Relaxed structures from a DFT study of one Kr atom in amorphous Al3O3N

They can include metastable forms, forms that only their symmetry keeps from distorting, and reference structures, such as a clean host or a free molecule. Many lattices were held, and may come from another functional. Learned potentials proposed many of the starting structures, and made any amorphous part.

A cell of the film with one added Kr (48 Al, 1 Kr, 16 N and 48 O atoms), relaxed in r2SCAN+rVV10:
113
Lattice="10.7766 0.1565 -0.1228 0.1554 10.5228 -0.1041 -0.1265 -0.1055 10.3936" pbc="T T T"
O 0.73 7.346 -0.035
Al 1.247 9.205 -0.027
O 10.731 2.18 0.212
N 9.844 4.877 0.492
O 1.856 0.253 0.57
Al 3.379 4.619 0.62
N 5.899 1.522 0.766
Al 10.308 6.64 0.774
Al 7.67 0.857 0.925
N 2.203 3.217 0.983
O 8.963 7.707 1.05
Al 7.256 8.336 1.039
Al 0.454 3.615 1.089
O 4.772 9.275 1.149
O 10.404 10.124 1.098
Al 5.732 3.36 1.321
N 3.209 6.35 1.458
O 7.131 4.351 1.619
Al 10.376 1.28 1.745
O 8.719 2.058 1.687
Al 4.58 7.572 1.819
O 1.911 8.716 1.841
Al 8.882 4.016 1.927
Al 5.045 0.373 2.003
N 7.769 9.9 1.971
N 6.367 7.151 2.132
Al 9.47 9.073 2.072
Al 2.311 10.367 2.256
O 3.495 1.062 2.392
O 4.456 3.711 2.444
O 0.357 6.351 2.458
O 10.523 3.495 2.62
Al 1.923 7.137 2.579
Al 3.002 2.748 2.652
Al 6.96 5.609 2.899
O 0.817 0.843 3.091
O 8.735 5.466 3.15
O 4.443 8.143 3.525
O 9.751 8.264 3.63
O 5.794 0.675 3.699
Al 7.415 10.227 3.713
Al 10.033 6.474 3.818
Al 6.067 7.656 3.922
Kr 7.44 3.071 3.974
O 2.751 10.049 4.138
N 2.119 2.834 4.298
O 2.094 7.351 4.339
Al 0.384 3.521 4.404
O 8.784 0.09 4.655
Al 1.742 0.962 4.717
N 6.22 5.961 4.652
O 0.457 5.257 4.789
Al 3.349 8.566 4.829
N 7.071 8.822 4.856
Al 8.981 8.793 5.16
Al 5.613 1.217 5.406
O 3.404 5.133 5.508
Al 1.884 6.051 5.51
O 9.134 6.832 5.614
N 10.145 2.963 5.728
O 4.943 2.806 5.782
Al 3.199 3.335 5.793
O 0.471 0.629 5.923
Al 9.057 1.357 5.86
Al 7.526 6.083 5.935
O 7.223 1.718 6.126
Al 4.863 5.985 6.086
O 4.97 10.441 6.132
N 4.219 7.796 6.348
O 2.701 1.584 6.41
Al 5.991 8.889 6.478
O 10.157 8.921 6.518
O 7.701 4.427 6.558
Al 0.989 2.212 6.872
Al 6.319 3.186 6.98
O 1.808 3.818 7.014
Al 9.356 3.998 6.96
O 6.687 7.17 7.084
O 2.308 9.692 7.147
N 1.402 6.763 7.152
Al 10.232 7.129 7.217
Al 0.545 10.076 7.24
O 7.4 9.703 7.394
Al 3.517 0.376 7.542
O 9.421 0.688 7.468
O 5.328 4.777 7.451
Al 2.752 8.021 7.626
N 10.145 5.344 7.928
Al 1.25 5.122 8.074
Al 9.084 9.598 8.194
O 5.998 1.913 8.335
O 9.037 7.799 8.441
O 0.697 1.689 8.526
O 8.878 3.14 8.544
O 4.877 10.033 8.541
Al 7.336 7.412 8.735
Al 6.467 0.03 8.843
O 3.267 1.556 9.045
Al 9.694 1.616 9.029
O 0.065 9.655 8.963
Al 5.545 5.279 9.165
Al 8.926 4.791 9.264
O 7.356 5.658 9.271
N 2.798 8.368 9.44
O 2.247 5.166 9.527
O 8.195 0.506 9.637
Al 4.812 2.174 9.588
O 4.884 6.815 9.614
Al 4.691 8.65 9.71
N 6.67 8.776 9.769
Al 1.767 1.646 10.056
N 4.822 3.921 10.176
Al 2.359 6.807 10.198

A cell of the film with one added Kr (48 Al, 1 Kr, 16 N and 48 O atoms), relaxed in r2SCAN+rVV10:
113
Lattice="10.7766 0.1565 -0.1228 0.1554 10.5228 -0.1041 -0.1265 -0.1055 10.3936" pbc="T T T"
Al 1.223 9.158 -0.036
O 10.64 2.149 0.198
O 1.884 0.192 0.525
N 9.762 4.848 0.536
Al 3.382 4.503 0.592
N 5.87 1.394 0.788
Al 10.309 6.59 0.783
N 2.143 3.127 0.879
Al 7.684 0.834 0.999
Al 0.399 3.571 1.036
O 4.648 9.073 1.028
O 9.002 7.693 1.057
Al 7.32 8.301 1.097
O 10.462 10.136 1.07
Al 5.719 3.298 1.325
N 3.087 6.197 1.405
Al 4.612 7.25 1.552
Al 10.349 1.287 1.759
O 8.678 2.058 1.836
O 1.849 8.665 1.801
Al 4.915 0.109 1.868
Al 8.857 4.016 2.05
O 7.06 4.225 1.961
Al 9.563 9.068 2.047
N 7.899 9.882 2.022
N 6.387 7.131 2.19
Al 2.263 10.319 2.225
O 3.493 1.004 2.348
O 4.304 3.728 2.251
O 0.337 6.339 2.46
Al 2.927 2.676 2.571
O 10.543 3.479 2.61
Al 1.949 7.087 2.561
O 0.828 0.854 3.072
Al 6.918 5.626 3.109
O 8.717 5.441 3.291
O 5.657 9.965 3.321
O 4.182 7.747 3.365
Al 5.852 8.157 3.646
O 9.832 8.353 3.631
Kr 6.274 2.152 3.756
Al 10.059 6.52 3.845
Al 7.359 10.116 3.763
O 2.735 10.014 4.087
N 2.165 2.829 4.272
O 1.896 7.361 4.334
Al 0.42 3.522 4.381
Al 1.795 0.961 4.712
Al 3.241 8.476 4.669
O 8.574 0.166 4.84
O 0.439 5.235 4.779
N 6.179 5.646 4.84
N 7.153 8.537 4.91
Al 9.091 8.863 5.175
O 3.363 5.173 5.455
Al 1.828 6.042 5.485
O 9.277 6.983 5.607
N 10.196 3.05 5.733
Al 3.229 3.354 5.804
Al 7.507 6.62 5.808
O 0.469 0.677 5.889
Al 9.094 1.528 5.879
Al 4.74 6.159 6.012
O 4.989 2.996 6.108
O 5.037 0.165 6.237
O 7.464 2.405 6.178
Al 6.392 4.171 6.188
N 4.151 7.928 6.209
O 2.732 1.578 6.377
O 7.9 4.996 6.592
Al 5.924 9.004 6.571
O 10.211 9.024 6.558
Al 5.971 1.587 6.654
Al 1.007 2.245 6.846
Al 9.357 4.126 6.925
O 1.854 3.816 6.997
N 1.413 6.76 7.123
Al 10.285 7.154 7.236
O 6.612 7.376 7.176
O 2.295 9.742 7.157
Al 0.569 10.204 7.284
O 5.304 5.139 7.424
O 7.453 9.821 7.381
Al 3.555 0.325 7.474
O 9.416 0.773 7.472
Al 2.702 8.056 7.552
Al 1.284 5.115 8.048
N 10.215 5.377 7.991
Al 9.141 9.634 8.135
O 4.925 9.694 8.311
O 6 1.511 8.407
O 9.058 7.839 8.41
O 0.727 1.642 8.491
O 8.888 3.2 8.51
Al 7.401 7.41 8.753
Al 6.658 10.349 8.878
O 3.344 1.392 9.028
Al 9.632 1.664 9.033
O 0.079 9.667 8.963
Al 5.56 5.275 9.179
Al 8.93 4.809 9.26
O 7.355 5.688 9.313
O 2.324 5.09 9.449
N 2.794 8.236 9.367
Al 4.864 2.059 9.594
O 8.209 0.489 9.707
Al 4.649 8.507 9.668
N 6.668 8.702 9.826
Al 1.794 1.567 9.999
O 4.892 6.694 10.015
N 4.901 3.823 10.108
Al 2.295 6.708 10.161
O 0.564 7.181 10.306

A cell of the film with one added Kr (48 Al, 1 Kr, 16 N and 48 O atoms), relaxed in r2SCAN+rVV10:
113
Lattice="10.7766 0.1565 -0.1228 0.1554 10.5228 -0.1041 -0.1265 -0.1055 10.3936" pbc="T T T"
Al 1.282 9.227 -0.089
N 5.008 4.058 -0.04
N 10.172 5.058 0.143
Kr 7.827 3.52 0.221
O 10.421 2.17 0.284
O 1.798 0.301 0.53
Al 3.319 4.576 0.699
Al 10.384 6.699 0.686
N 5.872 1.452 0.789
N 2.051 3.183 0.929
Al 7.649 0.723 1.012
Al 0.276 3.608 1.03
O 8.949 7.649 0.987
Al 7.222 8.178 1.029
O 10.339 10.08 1.113
O 4.794 9.204 1.156
N 3.109 6.314 1.46
Al 5.574 3.211 1.593
Al 4.632 7.376 1.661
Al 10.352 1.196 1.786
O 1.896 8.745 1.799
Al 5.027 0.29 1.993
Al 9.4 8.999 2.041
N 7.67 9.743 1.986
O 8.641 1.718 2.231
N 6.409 6.915 2.16
Al 2.311 10.364 2.231
O 3.489 1.051 2.341
O 4.156 3.764 2.411
O 0.288 6.415 2.443
Al 1.884 7.165 2.547
Al 2.807 2.683 2.59
O 10.429 3.487 2.624
Al 8.636 3.466 2.803
O 6.837 3.708 2.759
O 0.862 0.867 3.072
Al 6.848 5.431 3.201
O 8.653 5.237 3.384
O 4.441 8.088 3.407
O 5.823 0.779 3.626
O 9.666 8.235 3.602
Al 7.407 10.272 3.697
Al 9.96 6.448 3.78
Al 6.054 7.659 3.879
O 2.79 10.077 4.128
N 2.095 2.851 4.288
O 2.07 7.399 4.299
Al 0.407 3.57 4.371
O 8.769 0.094 4.668
Al 1.774 0.987 4.727
Al 3.379 8.551 4.721
O 0.442 5.304 4.755
N 6.133 6.037 4.78
N 7.024 8.862 4.825
Al 8.948 8.823 5.131
Al 5.63 1.401 5.289
O 3.374 5.216 5.53
Al 1.853 6.123 5.483
N 10.081 2.995 5.564
O 9.079 6.926 5.592
O 4.926 2.956 5.749
Al 9.006 1.432 5.797
O 7.249 1.986 5.842
Al 3.172 3.415 5.763
O 0.497 0.703 5.926
Al 7.482 6.213 5.988
O 4.899 0.101 6.216
Al 4.811 6.08 6.152
N 4.213 7.913 6.309
O 2.719 1.665 6.405
Al 5.985 9.013 6.444
O 7.667 4.541 6.519
O 10.175 8.999 6.456
Al 9.35 4.092 6.774
Al 0.985 2.26 6.868
Al 6.309 3.334 6.914
O 1.75 3.877 6.955
N 1.425 6.863 7.12
Al 10.265 7.228 7.127
O 6.652 7.308 7.118
O 2.336 9.813 7.186
Al 0.568 10.125 7.207
O 9.403 0.776 7.431
O 7.425 9.8 7.377
Al 3.581 0.472 7.514
O 5.287 4.912 7.553
Al 2.764 8.124 7.581
N 10.161 5.451 7.674
Al 1.248 5.196 8.044
Al 9.115 9.677 8.145
O 6.058 2.05 8.291
O 9.024 3.239 8.34
O 9.092 7.883 8.392
O 4.917 10.076 8.516
O 0.713 1.774 8.56
Al 7.411 7.508 8.705
Al 6.497 0.048 8.874
O 0.08 9.724 8.919
O 3.351 1.636 9.034
Al 9.696 1.703 8.986
Al 9.073 4.957 9.074
O 7.396 5.772 9.213
Al 5.549 5.35 9.297
O 2.342 5.191 9.437
N 2.869 8.37 9.4
Al 4.901 2.253 9.603
O 8.17 0.557 9.674
Al 4.715 8.701 9.733
N 6.678 8.783 9.772
Al 1.845 1.685 10.01
O 4.903 6.826 10.034
Al 2.39 6.804 10.164
O 0.657 7.339 10.288

A cell of the film with one added Kr (48 Al, 1 Kr, 16 N and 48 O atoms), relaxed in r2SCAN+rVV10:
113
Lattice="10.7766 0.1565 -0.1228 0.1554 10.5228 -0.1041 -0.1265 -0.1055 10.3936" pbc="T T T"
Al 1.166 9.232 -0.069
O 0.669 7.379 0.008
O 10.598 2.092 0.231
O 1.872 0.219 0.565
Al 3.32 4.552 0.632
N 9.687 4.821 0.557
N 5.921 1.53 0.683
Al 10.218 6.598 0.738
O 9.095 7.876 0.828
N 2.104 3.162 0.901
Al 7.687 0.877 0.96
Al 0.348 3.541 1.011
Kr 5.592 6.288 1.066
O 4.732 9.357 1.123
Al 7.4 8.328 1.152
O 10.595 10.056 1.196
Al 5.695 3.339 1.324
N 2.944 6.306 1.466
Al 10.39 1.257 1.831
Al 3.849 7.992 1.828
Al 5.043 0.432 1.938
O 8.696 1.982 1.91
O 2.17 8.662 2.01
N 7.877 9.939 1.968
Al 8.866 3.829 2.133
O 7.072 4.095 2.104
Al 9.537 9.034 2.107
O 4.279 3.775 2.25
Al 2.321 10.415 2.261
O 3.495 1.112 2.352
O 0.153 6.307 2.469
Al 2.893 2.757 2.603
O 10.6 3.372 2.588
Al 1.715 7.017 2.642
N 7.378 7.212 2.628
O 0.866 0.82 3.144
Al 7.17 5.512 3.237
O 4.585 8.085 3.438
O 8.856 5.01 3.548
O 5.852 0.761 3.562
O 9.895 8.277 3.684
Al 7.479 10.312 3.688
Al 9.914 6.433 3.895
Al 6.249 7.687 3.929
O 2.875 10.077 4.138
N 2.119 2.854 4.287
O 2.119 7.357 4.327
Al 0.379 3.55 4.397
O 8.881 0.115 4.605
Al 1.819 0.969 4.747
N 6.2 5.98 4.747
Al 3.435 8.538 4.743
O 0.49 5.293 4.786
N 7.085 8.976 4.909
Al 9.007 8.839 5.132
Al 5.617 1.267 5.252
O 3.387 5.171 5.508
Al 1.884 6.093 5.532
O 4.93 2.831 5.627
O 9.12 6.842 5.626
N 10.188 2.967 5.727
Al 9.061 1.415 5.781
O 7.261 1.876 5.786
Al 3.206 3.369 5.755
O 0.535 0.615 5.929
Al 7.519 6.094 6.007
Al 4.847 6.034 6.066
O 4.864 0.008 6.201
N 4.224 7.851 6.286
O 2.728 1.599 6.398
O 7.737 4.426 6.537
O 10.154 8.931 6.531
Al 5.997 8.96 6.48
Al 6.34 3.202 6.787
Al 1.006 2.204 6.871
O 1.818 3.812 7.002
Al 9.376 3.99 6.955
O 6.709 7.233 7.075
N 1.409 6.776 7.191
Al 10.221 7.128 7.231
O 2.337 9.69 7.25
Al 0.575 10.066 7.223
O 5.33 4.705 7.292
O 9.382 0.716 7.413
Al 3.562 0.377 7.5
O 7.388 9.722 7.465
Al 2.84 7.993 7.665
Al 1.236 5.099 8.049
N 10.133 5.34 7.962
Al 9.081 9.589 8.12
O 6.03 1.916 8.196
O 9.011 7.8 8.421
O 0.704 1.691 8.539
O 8.889 3.116 8.525
O 4.909 9.972 8.488
Al 7.301 7.412 8.743
O 10.8 9.861 8.823
Al 6.471 0.024 8.911
Al 5.47 5.25 8.946
O 4.794 6.86 8.936
O 3.318 1.521 9.019
Al 9.68 1.577 9.008
O 7.293 5.623 9.21
Al 8.859 4.744 9.267
Al 4.87 2.202 9.474
O 2.21 5.121 9.506
N 2.782 8.326 9.543
Al 4.707 8.593 9.648
O 8.182 0.512 9.673
N 6.616 8.676 9.887
Al 1.814 1.605 10.018
N 4.828 3.916 10.098
Al 2.209 6.744 10.183

A cell of the film with one added Kr (48 Al, 1 Kr, 16 N and 48 O atoms), relaxed in r2SCAN+rVV10:
113
Lattice="10.8304 -0.0225 -0.1457 -0.0193 10.6242 0.0151 -0.1452 0.0149 10.4436" pbc="T T T"
Al 6.61 0.918 0.006
Al 8.232 7.096 -0.032
O 9.571 3.295 0.121
Al 2.162 8.981 0.121
Al 8.973 10.294 0.118
O 3.695 8.042 0.339
O 6.736 2.809 0.394
O 9.209 8.537 0.399
Al 0.513 5.952 0.492
Al 1.38 0.928 0.632
O 7.582 5.411 0.57
O 0.981 7.588 0.703
N 6.564 7.779 0.695
O 5.418 10.432 0.72
Al 5.936 6.023 0.808
O 8.01 0.702 1.193
Al 3.948 0.694 1.44
N 4.304 5.542 1.518
Al 10.621 8.637 1.518
Al 3.902 3.69 1.589
O 1.312 9.704 1.634
O 4.899 2.218 1.856
Al 10.026 3.644 1.883
O 0.264 5.136 2.05
O 2.336 1.55 2.051
Al 6.713 2.84 2.386
Al 6.746 8.091 2.496
O 9.748 9.921 2.508
O 3.775 10.055 2.721
Al 8.186 0.307 2.904
N 8.51 3.604 2.908
O 10.47 7.479 2.885
Al 3.994 6.548 3.019
Al 2.274 9.187 3.046
O 0.139 2.661 3.145
O 7.699 6.747 3.144
O 3.111 3.741 3.23
O 6.041 4.265 3.242
O 5.146 7.858 3.238
Al 0.842 6.244 3.346
N 2.367 7.349 3.37
O 6.959 1.515 3.509
Al 1.853 2.481 3.482
N 6.953 9.622 3.46
Al 5.061 9.584 3.837
Al 7.69 4.992 3.948
Al 9.154 7.246 4.011
Al 10.387 10.061 4.185
O 9.37 0.872 4.338
Al 9.455 2.672 4.341
Al 4.615 4.024 4.337
O 1.351 9.905 4.366
O 9.416 5.644 4.634
N 4.21 5.813 4.755
O 1.146 5.703 5.05
N 9.235 8.754 5.04
Al 6.621 1.773 5.23
O 2.067 2.023 5.243
Al 2.631 6.697 5.17
Al 7.535 9.433 5.19
N 4.975 2.513 5.295
N 4.164 10.17 5.384
O 10.609 3.371 5.545
O 6.966 5.474 5.508
Al 5.701 6.621 5.545
O 7.981 2.867 5.618
Al 3.711 1.345 5.731
O 6.218 8.358 5.766
Al 10.525 5.172 5.954
Al 2.311 9.742 6.004
N 6.974 0.211 6.334
N 2.652 7.964 6.485
Al 10.062 8.64 6.621
Al 0.985 2.567 6.684
Al 5.446 9.742 6.72
O 0.624 9.784 6.69
N 10.629 6.956 7.138
O 5.233 6.641 7.245
O 2.988 0.692 7.281
Al 8.092 3.473 7.262
Kr 3.986 4.149 7.336
O 9.335 4.709 7.356
Al 8.096 0.387 7.796
O 1.383 3.853 7.829
Al 3.962 7.698 7.787
O 9.344 9.756 7.792
O 0.288 1.488 7.882
Al 1.43 7.584 7.873
O 8.671 2.051 8.236
Al 9.373 6.213 8.22
Al 6.311 5.842 8.338
N 4.744 9.272 8.44
Al 0.204 10.416 8.434
N 6.83 4.068 8.534
O 7.745 6.873 8.609
O 2.769 6.776 8.713
Al 3.816 0.314 8.818
O 1.228 8.996 8.954
O 5.234 1.464 9.069
Al 10.245 2.116 9.299
Al 5.333 3.184 9.402
O 7.461 10.545 9.392
Al 1.999 3.715 9.459
O 5.079 5.871 9.634
O 9.684 6.069 9.939
N 10.446 0.392 10.038
O 3.689 3.465 10.158
Al 7.833 3.935 10.16
N 2.777 0.175 10.322
O 0.99 2.584 10.286
Al 3.354 6.258 10.336
Al 5.12 8.88 10.336
O 1.827 5.214 10.373

A cell of the film with one added Kr (48 Al, 1 Kr, 16 N and 48 O atoms), relaxed in r2SCAN+rVV10:
113
Lattice="10.8304 -0.0225 -0.1457 -0.0193 10.6242 0.0151 -0.1452 0.0149 10.4436" pbc="T T T"
Al 8.248 7.033 0.022
Al 6.594 0.896 0.066
O 9.363 3.245 0.109
Al 2.099 8.977 0.157
Al 9.05 10.27 0.244
Al 0.513 5.841 0.412
Al 1.406 1.128 0.544
O 3.716 8.083 0.482
O 9.265 8.488 0.459
O 7.464 5.323 0.561
O 5.336 10.366 0.565
Kr 3.945 3.15 0.664
O 1.047 7.466 0.662
O 6.662 2.595 0.757
Al 5.886 6.048 0.811
N 6.598 7.774 0.818
O 8.019 0.58 1.335
Al 3.842 0.434 1.479
N 4.267 5.844 1.604
Al 10.672 8.464 1.595
O 1.312 9.557 1.704
Al 9.794 3.638 1.847
O 0.058 5.085 1.941
O 2.244 1.425 2.153
Al 4.022 7.532 2.374
O 5.006 1.237 2.557
Al 6.427 2.581 2.606
O 9.798 9.773 2.627
Al 6.85 8.024 2.65
O 3.865 9.56 2.67
O 10.754 2.558 2.881
Al 8.269 0.211 3.02
N 8.309 3.618 3.012
O 10.711 7.324 2.959
O 2.235 4.266 3.113
Al 3.897 4.869 3.111
Al 1.089 5.901 3.248
O 7.99 6.775 3.181
Al 2.182 9.119 3.163
N 2.475 7.307 3.347
Al 1.663 2.595 3.389
O 5.295 3.739 3.396
O 5.408 7.442 3.505
N 6.963 9.602 3.53
Al 5.242 10.44 3.655
O 6.986 1.446 3.864
Al 7.979 5.122 4.007
Al 9.445 7.231 4.122
Al 9.36 2.639 4.34
Al 10.443 10.047 4.29
O 9.405 0.84 4.392
O 1.416 9.989 4.447
N 4.067 5.536 4.88
O 9.383 5.688 4.943
O 1.097 5.813 5.069
Al 2.652 6.669 5.126
N 9.293 8.742 5.122
O 2.183 2.167 5.196
Al 5.248 4.166 5.166
O 6.668 5.286 5.176
Al 5.542 6.728 5.245
Al 7.546 9.321 5.257
N 4.335 10.451 5.32
O 10.583 3.368 5.381
Al 6.754 1.668 5.583
O 8.03 2.864 5.756
Al 3.729 1.482 5.906
O 6.256 8.276 5.891
Al 2.395 9.804 6.049
Al 10.71 5.117 6.126
N 5.207 2.608 6.181
N 2.769 8.001 6.426
N 7.071 0.077 6.465
Al 0.961 2.645 6.533
Al 10.096 8.634 6.716
Al 5.46 9.709 6.7
O 0.672 9.76 6.719
O 5.22 6.401 7.092
N 10.669 6.974 7.245
O 2.983 0.551 7.298
Al 8.167 3.439 7.391
O 1.13 4.19 7.434
O 9.35 4.686 7.454
Al 4.053 7.559 7.725
O 0.34 1.577 7.799
Al 1.485 7.684 7.848
Al 8.132 0.288 7.931
O 9.432 9.758 7.893
Al 5.145 2.93 8.09
O 8.667 1.978 8.281
O 3.533 3.473 8.348
Al 9.355 6.221 8.256
Al 6.237 5.78 8.358
N 4.775 9.164 8.414
Al 0.273 10.498 8.435
N 6.721 3.97 8.487
O 7.685 6.814 8.648
O 2.784 6.888 8.731
Al 3.857 0.226 8.87
O 5.292 1.377 8.966
Al 1.961 3.856 8.962
O 1.246 9.054 8.974
Al 10.194 2.174 9.31
O 7.511 10.495 9.526
O 5.023 6.07 9.629
O 1.015 2.726 10.028
O 9.644 6.067 9.966
N 10.476 0.48 10.066
O 1.842 5.165 10.181
N 2.719 0.169 10.337
Al 7.502 3.743 10.259
Al 3.295 6.261 10.327
Al 5.229 8.798 10.253

A cell of the film with one added Kr (48 Al, 1 Kr, 16 N and 48 O atoms), relaxed in r2SCAN+rVV10:
113
Lattice="10.8304 -0.0225 -0.1457 -0.0193 10.6242 0.0151 -0.1452 0.0149 10.4436" pbc="T T T"
O 9.378 3.219 0.143
Al 8.302 7.098 0.054
Al 2.089 8.96 0.1
Al 9.121 10.303 0.175
Al 6.638 0.802 0.401
Al 0.501 5.916 0.42
Al 1.405 1.096 0.535
O 7.505 5.325 0.529
O 3.816 8.312 0.538
O 1.01 7.551 0.603
O 9.298 8.559 0.565
O 6.653 2.637 0.757
Al 5.961 6.083 0.796
N 6.669 7.805 0.804
Al 4.211 10.28 1.109
O 8.234 0.61 1.409
N 4.271 5.73 1.371
Al 10.763 8.518 1.657
O 1.439 9.565 1.718
O 5.545 0.635 1.863
Al 9.751 3.687 1.891
O -0.001 5.132 1.9
O 1.171 1.715 2.099
Al 4.024 7.463 2.209
Al 6.6 2.789 2.605
Al 6.898 8.061 2.614
O 4.006 9.496 2.739
O 10.02 9.738 2.808
Kr 3.615 1.86 2.91
Al 8.551 0.053 3.004
N 8.197 3.647 3.028
Al 3.873 4.923 3.003
O 10.754 7.309 2.969
O 2.197 4.348 3.061
O 8.044 6.813 3.137
Al 1.06 5.871 3.217
Al 2.298 9.108 3.171
O 10.553 3.094 3.339
O 5.33 3.87 3.292
N 2.506 7.259 3.259
O 5.453 7.331 3.326
Al 1.404 2.768 3.451
N 7.109 9.623 3.519
Al 5.469 10.574 3.581
O 6.483 1.536 3.915
Al 7.959 5.197 3.969
Al 9.474 7.265 4.114
O 9.387 0.882 4.408
Al 9.225 2.704 4.493
O 1.559 9.995 4.457
Al 10.574 10.09 4.533
N 4.054 5.573 4.791
O 9.365 5.706 4.929
Al 5.223 4.216 5.113
O 6.66 5.32 5.128
O 1.073 5.754 5.054
Al 2.614 6.645 5.055
Al 5.537 6.743 5.119
N 9.29 8.725 5.168
O 2.012 2.203 5.256
Al 7.577 9.347 5.272
N 4.453 10.612 5.261
Al 6.47 1.67 5.672
O 10.329 3.356 5.726
O 7.807 2.849 5.759
O 6.223 8.288 5.751
Al 3.621 1.507 5.934
Al 10.656 5.141 6.136
Al 2.344 9.778 6.097
N 4.982 2.78 6.262
N 2.67 7.95 6.38
N 7.059 0.088 6.479
Al 0.871 2.635 6.593
Al 5.439 9.709 6.594
O 0.531 9.847 6.571
Al 10.062 8.601 6.76
O 5.24 6.353 6.995
N 10.689 6.95 7.247
O 2.923 0.483 7.276
Al 8.163 3.463 7.358
O 1.299 4.134 7.448
O 9.312 4.748 7.497
Al 4.032 7.491 7.574
O 0.308 1.533 7.805
Al 8.116 0.342 7.943
Al 1.514 7.561 7.872
O 9.389 9.73 7.926
O 8.7 2.034 8.248
Al 5.072 3.143 8.186
N 4.734 9.06 8.179
Al 6.344 5.881 8.261
Al 9.362 6.268 8.281
Al 0.255 10.484 8.409
N 6.735 4.061 8.473
O 7.735 6.948 8.624
O 2.86 6.8 8.713
O 5.07 1.537 8.792
O 1.298 9.042 8.848
Al 3.972 0.162 8.866
Al 1.939 3.836 9.047
O 3.734 4.071 9.022
Al 10.212 2.146 9.31
O 5.196 6.433 9.545
O 7.598 0.072 9.573
O 1.068 2.65 9.95
Al 5.294 8.448 9.923
N 10.535 0.423 9.993
Al 3.47 5.676 9.999
O 9.636 6.141 9.978
Al 7.519 3.734 10.22
O 1.734 5.157 10.181
O 5.291 10.166 10.294
N 2.758 0.165 10.353

A cell of the film with one added Kr (48 Al, 1 Kr, 16 N and 48 O atoms), relaxed in r2SCAN+rVV10:
113
Lattice="10.8304 -0.0225 -0.1457 -0.0193 10.6242 0.0151 -0.1452 0.0149 10.4436" pbc="T T T"
Al 8.304 7.1 0.042
O 5.469 10.107 0.045
O 9.421 3.237 0.119
Al 2.13 8.935 0.122
Al 9.089 10.31 0.173
Al 6.597 0.905 0.254
Al 0.498 5.914 0.423
Al 1.394 1.085 0.539
O 7.568 5.34 0.513
O 3.777 8.179 0.517
O 1.006 7.548 0.623
O 9.284 8.565 0.558
O 6.692 2.71 0.662
Al 5.99 6.027 0.785
N 6.663 7.758 0.814
Al 4.226 10.541 1.17
O 8.184 0.637 1.379
N 4.309 5.657 1.386
Al 10.764 8.535 1.64
O 1.451 9.579 1.707
O 5.542 0.968 1.866
Al 9.706 3.698 1.883
O -0.028 5.145 1.91
O 1.201 1.738 2.091
Al 4.024 7.385 2.174
Al 6.511 2.65 2.538
Al 6.868 8.054 2.61
O 4.045 9.618 2.695
O 10.016 9.777 2.762
Al 8.533 0.067 2.968
N 8.133 3.591 3.006
Al 3.878 4.859 3.009
O 10.744 7.337 2.968
Kr 3.533 1.79 3.137
O 2.179 4.354 3.057
O 8.009 6.803 3.147
Al 2.343 9.134 3.144
Al 1.055 5.904 3.207
O 10.514 3.083 3.317
O 5.291 3.776 3.313
N 2.522 7.285 3.255
O 5.414 7.362 3.34
Al 1.363 2.797 3.444
N 7.083 9.637 3.489
Al 5.45 10.587 3.622
Al 7.932 5.16 3.943
O 6.443 1.499 3.994
Al 9.453 7.25 4.1
O 9.366 0.873 4.396
O 1.568 9.992 4.433
Al 9.198 2.694 4.479
Al 10.582 10.094 4.488
N 4.051 5.545 4.787
O 9.358 5.68 4.893
O 1.076 5.772 5.042
Al 5.219 4.181 5.126
O 6.644 5.3 5.116
Al 2.63 6.648 5.052
Al 5.529 6.732 5.118
N 9.293 8.736 5.133
Al 7.575 9.359 5.248
O 1.993 2.205 5.32
N 4.376 10.546 5.328
Al 6.488 1.675 5.724
O 10.319 3.354 5.71
O 6.237 8.285 5.749
O 7.808 2.854 5.762
Al 3.607 1.511 5.992
Al 10.653 5.148 6.117
Al 2.414 9.786 6.063
N 4.99 2.75 6.331
N 2.708 7.953 6.382
N 7.053 0.077 6.487
Al 0.842 2.64 6.618
Al 5.449 9.68 6.63
O 0.581 9.84 6.567
Al 10.09 8.615 6.717
O 5.247 6.37 6.99
N 10.701 6.965 7.217
O 2.94 0.505 7.347
Al 8.182 3.479 7.347
O 1.269 4.14 7.47
O 9.313 4.776 7.474
Al 4.045 7.492 7.606
O 0.29 1.519 7.81
Al 8.149 0.338 7.923
Al 1.529 7.569 7.859
O 9.414 9.727 7.896
O 8.702 2.043 8.242
Al 6.352 5.886 8.249
Al 5.106 3.111 8.261
Al 9.372 6.297 8.258
N 4.751 9.068 8.251
Al 0.275 10.466 8.411
N 6.755 4.071 8.454
O 7.738 6.957 8.611
O 2.856 6.758 8.691
Al 3.965 0.155 8.884
O 1.333 9.038 8.869
O 5.158 1.504 8.962
O 3.738 4.033 9.041
Al 1.939 3.838 9.058
Al 10.224 2.137 9.304
O 7.587 0.061 9.531
O 5.199 6.385 9.546
O 1.083 2.628 9.94
O 9.656 6.159 9.95
N 10.524 0.413 9.996
Al 3.48 5.67 10.011
Al 5.258 8.441 10.01
Al 7.582 3.774 10.176
O 1.745 5.148 10.211
N 2.778 0.179 10.37
